Calculated properties

CuAu-ordered GaAlN2 (space group P-4m2), +2.4% biaxial strain in the (001) plane by GW (G₀W₀@PBE) => computed smallest direct gap 4.121 eV
AlMo (space group Cmmm) by LDA => volume 14.7 Å³/atom
zinc-blende SiC, [110] axis strained uniaxially by +1.2% by PBEsol => computed band gap 1.13 eV; vs experiment: unstrained SiC (3C, F-43m): band gap = 2.3 eV (indirect)
Ta2Ag (space group P-3m1), on the lattice of Mo2Ag by RPBE => computed band gap 0.00 eV